optB88-vdW//rev-vdW-DF2 gives Ir(C2H5)Cl2* + H* → IrCl2* + C2H6* on Ir(111) (remark: this method puts whole depositions too far uphill; a bond is so stretched that an adsorbate may be little more than its pieces) a surface reaction energy ΔE, each adsorbate in its own cell of -0.11 eV.